{"compound": "α-cristobalite SiO2(101) surface with 4.9 single silanol groups per nm²", "system": "band of the rock of CH2 bonded to C and N (mixed with the skeletal bend at CH2 bonded to two C; the 4th highest in wavenumber of 4 such; one mode per cell) at the reacting site after the step O-H* + SiMe3(NC4H8) → O-SiMe2(NC4H8)* + CH4, lateral cell size 1.6 nm²", "method": "rev-vdW-DF2", "remark": "such values missed their lab check in r2SCAN+rVV10; the product may have lower forms", "harmonic wavenumber [cm-1]": 626}
{"compound": "Si(100)-2×1 saturated with one OH and one H per dimer (OH groups aligned on one side of the row)", "system": "band of the skeletal bend at Mo bonded to four O (mixed with the motion of the slab's own bonds; one mode per cell) at the reacting site after the step O-H* + O-MoO2Cl* → (O)2MoO2* + HCl (earlier: MoO2Cl2 binds at O-H and loses Cl as HCl), lateral cell size 1.2 nm²", "method": "r²SCAN+rVV10", "remark": "the product may have lower forms; less sure, as it couples to atoms that were held", "harmonic wavenumber [cm-1]": 337, "harmonic wavenumber with D in place of H [cm-1]": 337}